Calculated properties

## a-InGaO (In:Ga = 1:1), Ga atom (bonded to 4 O at 1.83 to 1.94 Å), sample 1, generated by quenching, no defect introduced
DFT-r2SCAN results
remark: such values missed their lab check; a learned potential made the glass
⁷¹Ga quadrupole coupling C_Q (eQV_zz/h): 12.9 MHz
EFG asymmetry parameter η: 0.27

## a-Ga2O3, Ga atom (neighbours O at 1.85, 1.85 and 1.86 Å; H at 1.57 Å; nearest metal Ga at 3.06 Å; 1.57 Å from the defect) at an O vacancy holding one H (charge +1; as H on metal; the missing O was bonded to 4 Ga; nearest metals Ga at 1.8 Å, Ga at 2.1 Å, Ga at 2.2 Å, Ga at 2.3 Å and Ga at 3.4 Å)
DFT-r2SCAN results
remark: such values missed their lab check; a learned potential made the glass
⁷¹Ga quadrupole coupling C_Q (eQV_zz/h): 16.5 MHz
EFG asymmetry parameter η: 0.76

## a-InGaO (In:Ga = 2:1), Ga atom (with a share of the trapped electrons; neighbours O at 1.86, 1.89 and 1.90 Å; nearest metal In at 2.64 Å; 2.92 Å from the defect) at an O vacancy holding one H (charge -1; as H on metal; the missing O was bonded to 2 In and 1 Ga; nearest metals In at 1.8 Å, In at 2.2 Å, Ga at 2.9 Å, Ga at 3.2 Å and Ga at 3.2 Å)
HSE06 on r2SCAN geometries results
remark: such values missed their lab check; a learned potential made the glass; it may ionize in a larger cell; metals trap two of the electrons, and in HSE06 such forms are almost never as stable as charge +1
⁷¹Ga quadrupole coupling C_Q (eQV_zz/h): -9.3 MHz
EFG asymmetry parameter η: 0.51

## low-density a-InGaZnO4 (ρ = 5.53 g/cm³), Ga atom (bonded to 5 O at 1.91 to 1.99 Å), sample 2, generated by quenching, no defect introduced
r2SCAN with semicore states results
remark: such values missed their lab check; a learned potential made the glass
⁷¹Ga quadrupole coupling C_Q (eQV_zz/h): 17.3 MHz

## amorphous multicomponent oxide with In, Ga and Zn cations in a mole ratio of 1:3:2, Ga atom (neighbours O at 1.85, 1.95, 2.05 and 2.07 Å; H at 1.55 Å; nearest metal Ga at 3.06 Å; 1.55 Å from the defect) at interstitial H (charge -1; as H on metal; nearest metals Ga at 1.5 Å, Zn at 2.6 Å, Ga at 3.0 Å, Ga at 3.0 Å and Ga at 3.1 Å)
DFT-r2SCAN results
remark: such values missed their lab check; a learned potential made the glass; usually not the lowest form at this charge
⁷¹Ga quadrupole coupling C_Q (eQV_zz/h): -40.0 MHz
EFG asymmetry parameter η: 0.28

## amorphous multicomponent oxide with In, Ga and Zn cations in a mole ratio of 1:1:4, Ga atom (bonded to 4 O; 2.42 Å from the defect) at an O vacancy (charge +2; the missing O was bonded to 1 Ga and 3 Zn; nearest metals Zn at 2.2 Å, Zn at 2.4 Å, Ga at 2.4 Å, Zn at 2.6 Å and Ga at 3.1 Å)
HSE06 on r2SCAN geometries results
remark: such values missed their lab check; a learned potential made the glass
⁷¹Ga quadrupole coupling C_Q (eQV_zz/h): 25.0 MHz

## amorphous multicomponent oxide with In, Ga and Zn cations in a mole ratio of 3:2:1, Ga atom (bonded to 4 O at 1.81 to 1.86 Å), sample 1, generated by quenching, no defect introduced
DFT-r2SCAN results
remark: such values missed their lab check; a learned potential made the glass
⁷¹Ga quadrupole coupling C_Q (eQV_zz/h): 11.6 MHz
EFG asymmetry parameter η: 0.84

## a-InGaO (In:Ga = 1:2), Ga atom (bonded to 4 O; 3.31 Å from the defect) at an O vacancy (charge 0; the missing O was bonded to 4 Ga; nearest metals Ga at 1.8 Å, Ga at 2.1 Å, Ga at 2.3 Å, Ga at 2.3 Å and Ga at 3.2 Å)
HSE06 on r2SCAN geometries results
remark: such values missed their lab check; a learned potential made the glass
⁷¹Ga quadrupole coupling C_Q (eQV_zz/h): -7.9 MHz